Simulation summary

Compound  Space group  Case  Functional  E_f [eV/atom]  measured
CsPb₁₀ScHfO₂₄  No. 8  -  r2SCAN+rVV10  -1.43  -
Zn₈Ga₄TaSb₃N₁₆  No. 1  -  r²SCAN  -0.29  -
Ge34Sb5  P-1  -  r2SCAN+rVV10  0.06  -
hexagonal Mn5Si3  P63/mcm  -  r²SCAN  -0.38  formation enthalpy -0.26 eV/atom (D88, 298 K)
RhAuGe2  P-3m1  -  r²SCAN  -0.18  -
GeTeSe  P-4  -  r2SCAN+rVV10  -0.15  -
Sr₁₅LaAcHf₁₅O₄₈  No. 1  -  r2SCAN0  -3.67  -
Mo4PdAuN2  P-3m1  -  r²SCAN  -0.25  -
(NH₄)₈IrO₄(IO₄)₇  No. 81  -  HSE06+D3  -0.39  -
PbSnNb₂S₄  No. 156  NM calculation  r2SCAN+rVV10  -0.99  -
ErCuW₂O₈  No. 13  -  r²SCAN  -2.48  -
CoNiBeAl  No. 216  -  r²SCAN  -0.44  -
CoNiBeSi  No. 4  -  r²SCAN  -0.40  -
CaYSc4O8  Pmn21  -  r²SCAN  -3.65  -
La2GaAlN4  Pbca  -  r²SCAN  -1.19  -
Ca₅Si₄B₃₀  No. 38  -  r²SCAN  -0.38  -